Within rVV10, C14H4Br6N4 in P-1 is found to have a formation energy per atom of 0.00 eV atom⁻¹.

C2H6Cl5TaTe in Cmc21 was studied in rVV10, where its formation energy per atom equals -0.72 eV atom⁻¹.

C18H14O2S2 in P-1 was studied in rVV10, where its formation energy per atom equals -0.13 eV atom⁻¹.

Within DFT-PBEsol, Co2Au2In3Sb3 in P3m1 is found to have a formation energy per atom of -0.09 eV atom⁻¹.

Within TPSS, W2Si3C5 in Imm2 (remark: doubtful: it includes the strain energy of another functional's geometry) is found to have a formation energy per atom of 0.30 eV atom⁻¹.

Al2Ga3P3As2 in R3m was studied in DFT-PBEsol, where its formation energy per atom equals -0.42 eV atom⁻¹.

MnBPb in P2_1/m was studied in DFT-PBEsol, where its formation energy per atom equals 0.31 eV atom⁻¹.

Pb4Ir3 in R-3m was studied in DFT-PBEsol, where its formation energy per atom equals 0.26 eV atom⁻¹.

Within DFT-r2SCAN, Al3Tl2P3S3 in Pmm2 is found to have a formation energy per atom of -0.52 eV atom⁻¹.

Within DFT-HSE06, Sn2Li4S5O in Cm is found to have a formation energy per atom of -1.07 eV atom⁻¹.

carbon dioxide in Cc was studied in DFT (LDA), where its formation energy per atom equals -1.30 eV atom⁻¹.

Within r²SCAN+rVV10, stannous sulfide in Pmn2_1 is found to have a formation energy per atom of -0.47 eV atom⁻¹. Experiment gives SnS (Pnma) a formation enthalpy of -100 kJ/mol (298 K).

C11H15AuCl2N2O2 in P1 was studied in DFT-PBEsol (remark: doubtful: it includes the strain energy of another functional's geometry), where its formation energy per atom equals -0.25 eV atom⁻¹.

ZnHgSeTe in Pmn2_1 was studied in DFT-r2SCAN, where its formation energy per atom equals -0.44 eV atom⁻¹.

ZrTa2S2Se4 in P3m1 was studied in DFT (LDA), where its formation energy per atom equals -1.06 eV atom⁻¹.

Within SevenNet-0 (machine-learned potential), VCo2Pt in P4/mmm is found to have a formation energy per atom of -0.27 eV atom⁻¹.